## amorphous InGaZnO_x (In/Ga/Zn molar ratio 1/3/6), 7 In atoms, pristine, quenched model 8
r2SCAN results
remark: not checked against measurements; a learned potential made the glass
SD over atoms of the In 1s chemical shift (initial state): 0.27 eV
lowest initial-state In 1s core-level shift (CLS) with respect to the mean binding energy: -0.44 eV
maximum initial-state In 1s binding-energy shift relative to the mean over these atoms: 0.38 eV